ωB97M-V//ωB97X-D3(BJ) gives gaseous Cu(acac)(NH3) (name: (acetylacetonato)(ammine)copper) a Cu 3d component of the MO emptied upon vertical ionization of 54 %, an O 2p component of the MO emptied upon vertical ionization of 28 %, a Cu 4s component of the MO emptied upon vertical ionization of 7 %, a C 2p component of the MO emptied upon vertical ionization of 5 % and an rms radius of the orbital vacated by ionization without geometry relaxation of 1.6 Å.